* Ta4NiAl [P4/nbm], (310) surface, no spin: r2SCAN meta-GGA surface energy γ 2.79 J/m2
* Al2CuAgS4 [I-42m, #121]: DD-r2SCANH with spin-orbit coupling smallest vertical gap relative to the band gap E_g, both from DD-r2SCANH 0.00 eV
* MoSi [P213]: r2SCAN meta-GGA atomic volume 14.3 Å³ per atom
* CdMgS2 [P-4m2, #115]: HSE06 hybrid DFT E_f -1.17 eV atom⁻¹
* Hf4C3 [C2/c, #15]: r2SCAN meta-GGA crystal density 12.47 g/cc, formation energy ΔE_cp relative to the most competing phases -5 meV/atom, cohesive energy per atom 7.89 eV atom⁻¹, density of states at the Fermi energy 0.25 per eV per atom
* In2ZnCu2S5 [C2221, #20]: r2SCAN meta-GGA B_0 75 GPa
* olivine-type InLiGeO4: r2SCAN meta-GGA B_0 104 GPa
* CrGeSbO6 [P42nm]: HSE06 hybrid DFT atomic volume 10.2 Å³ per atom
* Zr6C5 [C2/m, #12]: GGA-PBEsol elastic shear modulus 148 GPa, modulus of elasticity in tension 355 GPa
* Al5Fe6Mn [Cmmm, #65]: r2SCAN meta-GGA B_0 99 GPa
* Ga2Ti6O [P-3m1, #164]: r2SCAN meta-GGA atomic volume 14.7 Å³ per atom
* La2NI2 [R-3m, #166]: r2SCAN+rVV10 elastic shear modulus 18 GPa, modulus of elasticity in tension 46 GPa